clean Ru(0001), reaction Si(OH)(OtBu)3 → Si(OH)(OtBu)2* + OtBu* (Si(OH)(OtBu)3 = tris(tert-butoxy)(hydroxy)silane) at a full inhibitor layer of butanethiol (bound by BuSH → C4H9S* + ½ H2; 5.7 per nm²), less one molecule per cell,, supercell area 1.57 nm², p_gas = 10 Pa; transition-state theory on r²SCAN+rVV10 (remark: not checked against measurements; from a constrained structure, not a true saddle; with estimated vibrations); log10 of the forward prefactor in s⁻¹ at 250 °C, with the adsorbed state as the initial state 11.7; log10(k/s⁻¹) from the adsorbed state at 250 °C -58.7
bare W(110), reaction SiMe2(tBu)(NMe2) → SiMe2(tBu)* + NMe2* (SiMe2(tBu)(NMe2) = (tert-butyl)(dimethylamino)dimethylsilane), 1.13 nm² cell, gas at 10 Pa; transition-state theory on r²SCAN+rVV10 (remark: this method missed its lab check on sticking probabilities; with estimated vibrations); log10 of the forward prefactor in s⁻¹ at 250 °C, with the adsorbed state as the initial state 12.5; log10(k/s⁻¹) from the adsorbed state at 250 °C 5.8
clean Cu(111), reaction Ru(chd)(CO)3 → RuC8H7O2* + H* + CO* (in which further bonds part too; Ru(chd)(CO)3 = tricarbonyl(1,3-cyclohexadiene)ruthenium), supercell area 0.88 nm², p_gas = 10 Pa; transition-state theory on r²SCAN+rVV10 (remark: this method missed its lab check on sticking probabilities; a lower, reacted state exists); log10 of the forward prefactor in s⁻¹ at 250 °C, with the adsorbed state as the initial state 12.8; log10(k/s⁻¹) from the adsorbed state at 250 °C 3.4
amorphous HfO2 with 6.7 OH per nm², carrying the product of O-H* + MoOF4 → O-MoOF3* + HF, reaction MoOF3* + H2 → MoHF3(OH)*, 1.19 nm² cell, gas at 10 Pa; transition-state theory on r²SCAN+rVV10 (remark: not checked against measurements; one patch of a glass that a learned potential made; the precursor's own reaction is doubtful; with estimated vibrations); log10 of the forward prefactor in s⁻¹ at 250 °C, with the adsorbed state as the initial state 12.0; log10(k/s⁻¹) from the adsorbed state at 250 °C -6.1
bare cubic-phase TaN(100) with a distortion, reaction HfCpCl3 → Hf(C5H5)Cl2* + Cl* (HfCpCl3 = trichloro(cyclopentadienyl)hafnium), supercell area 1.54 nm², p_gas = 10 Pa; transition-state theory on r²SCAN+rVV10 (remark: this method missed its lab check on sticking probabilities; a structure isn't fully relaxed; its electronic state is in doubt; the ideal slab's distortion is peculiar to this cell); log10 of the forward prefactor in s⁻¹ at 250 °C, with the adsorbed state as the initial state 13.3; log10(k/s⁻¹) from the adsorbed state at 250 °C 2.9
TiN(111) with a full monolayer of O at the next-layer N lattice sites and 1/3 ML H bonded to O, reaction C5H13O2Si* + H2O → C5H14O3Si + H* at a full inhibitor layer of trimethoxy(propyl)silane (bound by Si(nPr)(OMe)3 + H* → SiC5H13O2* + CH4O; 1.8 per nm²), supercell area 1.62 nm², p_gas = 10 Pa; transition-state theory on r²SCAN+rVV10 (remark: this method missed its lab check on layers' densities and losses; other bonds change too; with estimated vibrations); log10 of the forward prefactor in s⁻¹ at 250 °C, with the adsorbed state as the initial state 11.7; log10(k/s⁻¹) from the adsorbed state at 250 °C -13.1
clean Mo(110), reaction AlCl3 → AlCl* + Cl* + Cl* at a full inhibitor layer of (dimethylamino)trimethylsilane (bound by SiMe3(NMe2) → SiC5H14N* + ½ H2; 2.0 per nm²), supercell area 1.54 nm², p_gas = 10 Pa; transition-state theory on r²SCAN+rVV10 (remark: not checked against measurements; a higher saddle may lie on the way; the inhibitors move aside, over an unknown barrier; with estimated vibrations); log10 of the forward prefactor in s⁻¹ at 250 °C, with the adsorbed state as the initial state 13.1; log10(k/s⁻¹) from the adsorbed state at 250 °C 12.3
amorphous TiO₂ surface bearing 4.1 OH groups per nm², reaction O-[C5H13O2Si]* + HfCl4 → O-HfCl3* + [C5H13O2Si]Cl* at a full inhibitor layer of trimethoxy(propyl)silane (bound by Si(nPr)(OMe)3 + H* → SiC5H13O2* + CH4O; 2.0 per nm²), supercell area 1.46 nm², p_gas = 10 Pa; transition-state theory on r²SCAN+rVV10 (remark: not checked against measurements; from a constrained structure, not a true saddle; one patch of a glass that a learned potential made; the top may be a constrained point on the way into the layer; with estimated vibrations); log10 of the forward prefactor in s⁻¹ at 250 °C, with the adsorbed state as the initial state 13.4; log10(k/s⁻¹) from the adsorbed state at 250 °C 2.4
hydroxylated ZrO₂(-111) in the monoclinic phase, with 4.5 bridging OH/nm², reaction O-H* + Ru(cymene)(chd) → O-Ru(chd)(cymene·H)* (Ru(cymene)(chd) = (1,3-cyclohexadiene)(p-cymene)ruthenium), supercell area 1.33 nm², p_gas = 10 Pa; transition-state theory on r²SCAN+rVV10 (remark: this method missed its lab check on sticking probabilities; a lower path may exist; with estimated vibrations); log10 of the forward prefactor in s⁻¹ at 250 °C, with the adsorbed state as the initial state 13.3; log10(k/s⁻¹) from the adsorbed state at 250 °C -2.6
amorphous MoO₃ slab with a surface OH density of 4.1 per nm², modeling the native oxide on molybdenum, reaction O-H* + Ru(cymene)(chd) → O-Ru(chd)(cymene·H)* (Ru(cymene)(chd) = (1,3-cyclohexadiene)(p-cymene)ruthenium), supercell area 1.46 nm², p_gas = 10 Pa; transition-state theory on r²SCAN+rVV10 (remark: this method missed its lab check on sticking probabilities; a lower path may exist; a spin crossing wasn't calculated; a structure isn't fully relaxed; its electronic state is in doubt; one patch of a glass that a learned potential made; with estimated vibrations); log10 of the forward prefactor in s⁻¹ at 250 °C, with the adsorbed state as the initial state 13.1; log10(k/s⁻¹) from the adsorbed state at 250 °C -4.2
dehydrated amorphous SiO₂ with 1.4 free OH groups per nm² and strained, exposed Si atoms, reaction HfCl4 → HfCl3* + Cl*, supercell area 1.45 nm², p_gas = 10 Pa; transition-state theory on r²SCAN+rVV10 (remark: this method missed its lab check on sticking probabilities; one patch of a glass that a learned potential made; other bonds change too; the slab has a lower form; with estimated vibrations); log10 of the forward prefactor in s⁻¹ at 250 °C, with the adsorbed state as the initial state 12.9; log10(k/s⁻¹) from the adsorbed state at 250 °C 3.2
amorphous Al₂O₃ surface bearing 7.2 OH groups per nm², reaction Mo(CO)6 → Mo(CO)5* + CO at a full inhibitor layer of trimethoxy(phenyl)silane (bound by SiPh(OMe)3 + H* → SiC8H11O2* + CH4O; 1.8 per nm²), supercell area 1.11 nm², p_gas = 10 Pa; transition-state theory on r²SCAN+rVV10 (remark: not checked against measurements; one patch of a glass that a learned potential made; the slab has a lower form; with estimated vibrations); log10 of the forward prefactor in s⁻¹ at 250 °C, with the adsorbed state as the initial state 12.9; log10(k/s⁻¹) from the adsorbed state at 250 °C -4.5
wz-CoO(0001) with 5.7 bridging OH nm⁻², as a model of the native oxide on cobalt, reaction O-H* + Ru(cymene)(chd) → O-Ru(cymene)(chd·H)* (Ru(cymene)(chd) = (1,3-cyclohexadiene)(p-cymene)ruthenium), supercell area 1.40 nm², p_gas = 10 Pa; transition-state theory on r²SCAN+rVV10 (remark: this method missed its lab check on sticking probabilities; a lower path may exist); log10 of the forward prefactor in s⁻¹ at 250 °C, with the adsorbed state as the initial state 12.2; log10(k/s⁻¹) from the adsorbed state at 250 °C 0.4
Ge(100)-2×1:H, with a single H on every dimer atom, reaction HfCl4 → HfCl3* + Cl*, supercell area 1.28 nm², p_gas = 10 Pa; transition-state theory on r²SCAN+rVV10 (remark: this method missed its lab check on sticking probabilities; with estimated vibrations); log10 of the forward prefactor in s⁻¹ at 250 °C, with the adsorbed state as the initial state 12.2; log10(k/s⁻¹) from the adsorbed state at 250 °C -4.5